## a 5-atom Mn cluster on bare monoclinic HfO2(-111), lowest form found, unreacted with the surface
rev-vdW-DF2 results
remark: the same calculation in r2SCAN+rVV10 missed its lab check; a cluster changed between flat and heaped in this method; its magnetic state differs between methods
Eb = (E_slab + n E_atom − E_cluster/slab)/n: 2.23 eV
energy to split into supported clusters of 3 and 2 atoms: 2.53 eV

## amorphous InGaZnO4 (cooled at 270 K/ps), Ga atom (bonded to 4 O at 1.80 to 1.89 Å), defect-free, quenched sample 4
HSE06 on r2SCAN geometries results
remark: such values missed their lab check; a learned potential made the glass; the sign means little, as η is near 1
⁷¹Ga quadrupole coupling C_Q (eQV_zz/h): 12.8 MHz